* Zn2VN3 (Cmc21), Al on Zn's site: r2SCAN with HSE06 band edges (remark: further charges may be stable) charge-state transition level (0/+1) referenced to the VBM 2.30 eV, donor ionization energy (0/+1) 0.04 eV